{"compound": "CuAlTe2", "system": "2D form, uniaxially strained in-plane by +1.5%, normal to a shortest lattice vector", "method": "PW91", "valence band maximum below the vacuum level [eV]": 4.6}
{"compound": "CdHgSe2", "space_group": "P-4m2, No. 115", "method": "DFT-r2SCAN", "average volume per atom [Å³/atom]": 29}
{"compound": "AlNbO4", "space_group": "P21/c", "system": "at 9 GPa", "method": "DFT-PBEsol", "remark": "doubtful", "average electron effective mass [m_e]": 1.08}
{"compound": "SrPbHfTiO6", "space_group": "Pmm2, No. 25", "system": "uniaxially strained by -1.2% along [100]", "method": "DFT-PBEsol", "longest Sr bond length in the first coordination shell [Å]": 3.115, "average strain perpendicular to the loading direction [%]": 0.376}
{"compound": "CdZnS2", "space_group": "P-6m2, No. 187", "method": "DFT-r2SCAN", "remark": "doubtful: it includes the strain energy of another functional's geometry", "formation energy per atom [eV per atom]": -0.5}
{"compound": "Sn3Ge3Si2", "space_group": "P3m1, No. 156", "system": "1.5 GPa", "method": "DFT-HSE06", "remark": "doubtful: the k-points may have missed a band edge, or a crossing of bands", "calculated smallest valence-to-conduction band gap at the same k-point [eV]": 0.367}
{"compound": "α-Sn", "space_group": "Fd-3m, No. 227", "method": "DFT-PBEsol", "electronic density of states near the Fermi level (within about 0.2 eV) [states/eV per atom]": 0.062}
{"compound": "NaLiS2", "space_group": "P3m1, No. 156", "method": "PBEsol+D3", "calculated smallest valence-to-conduction band gap at the same k-point [eV]": 1.093}
{"compound": "BaHfTi2O7", "space_group": "Imma, No. 74", "system": "8 GPa", "method": "r2SCAN+rVV10", "calculated smallest valence-to-conduction band gap at the same k-point [eV]": 3.076}
{"compound": "Si8C7Ge", "space_group": "Pm, No. 6", "system": "uniaxially strained by +2.25% along [001]", "method": "PET-OMat-S (machine-learned potential)", "average volume per atom [Å³/atom]": 12}
{"compound": "TiMoRe2", "space_group": "Fm-3m, No. 225", "system": "(110)-plane biaxial strain: -1%", "method": "DFT-PBE", "remark": "without LO-TO splitting", "highest-frequency Γ mode without LO–TO splitting [1/cm]": 286}
{"compound": "L21 Fe2CoGa", "space_group": "Fm-3m, No. 225", "method": "PW91", "electronic density of states near the Fermi level (within about 0.2 eV) [states/eV per atom]": 1.079, "mean Fermi speed [10⁵ m/s]": 2.942, "spin polarization P close to the Fermi level [%]": -63.30, "largest atomic spin magnetic moment [Bohr magnetons]": 2.308}
{"compound": "Hf2V2CN3", "space_group": "C2/m, No. 12", "system": "(100)-plane biaxial strain: +3%", "method": "MACE-MPA-0 (machine-learned potential)", "average volume per atom [Å³/atom]": 11}
{"compound": "AlN", "system": "sheet, -0.8% biaxial strain in its plane", "method": "DFT-PBE", "valence band maximum below the vacuum level [eV]": 5.3}
{"compound": "HfGeSi2O8", "space_group": "P3m1, No. 156", "system": "3 GPa", "method": "BLYP", "calculated smallest valence-to-conduction band gap at the same k-point [eV]": 4.351}
{"compound": "ZnSnS2", "space_group": "P-6m2, No. 187", "system": "0.5 GPa", "method": "DFT (LDA)", "calculated band gap [eV]": 0.4}